- L10 FePd (space group P4/mmm), (110) surface, 3.8 Å film: GGA-PBE magnetic moment per atom 1.73 μ_B/atom
- monoclinic NbWS2Se2 (space group Cm, no. 8), nanosheet, 2 monolayers: r²SCAN (remark: doubtful) WF 5.95 eV
- orthorhombic SrTaNb2O6 (space group Amm2, no. 38), hydrogen dopant on an oxygen site (next to 2 Nb), 1 in every 18 substituted: DFT-LDA length of lattice vector a 2.894 Å, unit cell dimension b 11.63 Å, c-axis length 7.251 Å, average distance from the dopant site to its 2 nearest neighbors 2.051 Å, volume change per atom -0.256 %
- InGaSe2 (space group Cm): PBE+D3(BJ) mean atomic volume 26.9 Å³ per atom
- TiW4 (space group C2/m), (100) surface, 12.8 Å film: EAM (force field) surface energy per unit area 3.16 J/m2
- ThTe2I2 (space group C2/m), sheet, 2 layers: PET-OMat-S+D3(BJ) (machine-learned potential) cleavage energy Ecl 0.30 J/m2
- D03 TaW3(110) surface, slab thickness = 4.5 Å: GGA-PBEsol surface energy per unit area 3.31 J/m2
- cubic In4Sb3As (space group P-43m, no. 215), mercury dopant on an indium site, 1 in every 16 substituted: PBEsol+D3 calculated energy of the lowest unoccupied state relative to the highest occupied state 0.000 eV